CuNSc₃ (space group Imma) by r2SCAN → electron occupation of the 3d subshell per scandium atom 1.8, occupied Sc 3d band center relative to the Fermi level -1.81 eV, electron occupation of the 3d subshell per copper atom 9.6, occupied Cu 3d band center relative to the Fermi level -3.09 eV, electron occupation of the 2p subshell per nitrogen atom 4.3, occupied N 2p band center relative to the Fermi level -4.01 eV
Cr₂Mo (space group Fd3̄m) by r2SCAN → optical dielectric constant (real part, 633 nm) 5.1, imaginary part of the relative permittivity at 633 nm 44
SmNi4Sn2 (space group I4/mcm) by r2SCAN → C11 195 GPa, C12 99.8 GPa, C13 106 GPa, C33 211 GPa, C44 58.9 GPa, C66 7.6 GPa
CrSbSe₄ (space group C2/m) by r2SCAN+rVV10 → magnetic moment per atom 0.00 μB/atom
beta1-PdZn by r2SCAN → bulk elastic modulus 162 GPa
F₁₁GdZr₂ (space group Ibam) by r2SCAN → energy above the hull (EAH) 9 meV atom⁻¹, E_coh 5.93 eV atom⁻¹, ρ_calc 4.38 g/cm3
K2HoWO4(PO4) (space group Ibca) by HSE06 (remark: 4f levels left out) → computed band-gap energy 6.20 eV
Ga₅InRh₆ (space group Cmmm) by r2SCAN → R at λ = 450 nm 47 %, R at λ = 550 nm 47 %, R at λ = 633 nm 43 %, R at λ = 650 nm 43 %
Cl₄HfI₂Rb₂ (space group I4/mmm) by r2SCAN+rVV10 → average QTAIM atomic volume of Rb 29.7 Å3, average QTAIM atomic volume of Hf 12.1 Å3, average QTAIM atomic volume of I 47.0 Å3, average QTAIM atomic volume of Cl 33.3 Å3
Y2Cr4Co3C3 (space group C2/c) by r2SCAN → average volume per atom 12.7 Å^3/atom
YbZn₂ (space group Imma) by r2SCAN → width of the energy range where the principal components of Re ε differ in sign 0.00 eV, absorptive part ε2 of the interband dielectric function averaged from 800 to 2500 nm 50
C₁₆H₂₀MnN₂O₁₈ (space group P1̄) by r2SCAN+U+rVV10 → conduction-band effective mass 13° off the bc-plane normal 9.6 mₑ, effective mass of electrons at an angle of 16° to the crystallographic b axis 26 mₑ
Br₅MnSnTl (space group C2/c) by r2SCAN + spin-orbit coupling → magnetocrystalline anisotropy energy per unit volume 0.032 MJ/m³, E_MAE 0.056 meV per magnetic atom
K₂Li₂PuS₄ (space group C2/m) by r2SCAN shifted to the HSE06 gap → refractive index at 589 nm nearly normal to the ab plane 2.17, real part of the refractive index at 589 nm with the electric field 21° off the b axis 2.44, index of refraction at 23° to the a-axis for a wavelength of 589 nm 2.69
Lu3Mg2CrS8 (space group R-3m) by r2SCAN → average volume per atom 22.3 Å^3/atom
C₁₅H₁₂CuIN₂O (space group P1̄) by r2SCAN+rVV10 → average volume per atom 10.9 Å^3/atom